Calculated properties

Formula	Space group	System	Method	Result	measured
ScTe2	#164	temperature: 300	Boltzmann equation in r2SCAN+rVV10	mean width of the phonons, as a share of their frequency, at 300 K by the Boltzmann equation in r2SCAN 0.96 %; share of the lattice thermal conductivity that is tunnelling between modes at 300 K by the Boltzmann equation in r2SCAN 0.50 %	-
CdMg2O3	#139	wavelength: 470, thickness: 500, diameter: 20, bias: 1.2, gap: HSE06, bands: semilocal	HSE06, with r2SCAN's spin-orbit correction	calculated band gap in the photodiode 2.75 eV	-
Mg2Ge2AsP3	#5	-	hybrid DFT (HSE06)	calculated least direct gap 2.00 eV	-
GdCuO2	R-3m	-	r2SCAN+U with the gap of HSE06, with independent particles	film's extinction coefficient k at 365 nm 0.00; film's refractive index n at 365 nm 2.37	-
langasite-type Ba3Zn3TeO14P2	-	-	hybrid DFT (HSE06)	net moment 0.00 μB per atom	-
AlO(OH)	Pmn21	-	hybrid DFT (HSE06)	lattice thermal conductivity in its best direction at 300 K by the Boltzmann equation in HSE06 38.53 W/(m K)	-
perovskite TiCaO3	#62	-	DFT (r2SCAN)	density 4.06 g/cm³; energy above competing phases -32 meV/atom; cohesive energy 6.50 eV/atom	density = 4 g/cm³
HoPrTe2	#160	-	r2SCAN+rVV10	energy of formation -1.62 eV per atom	-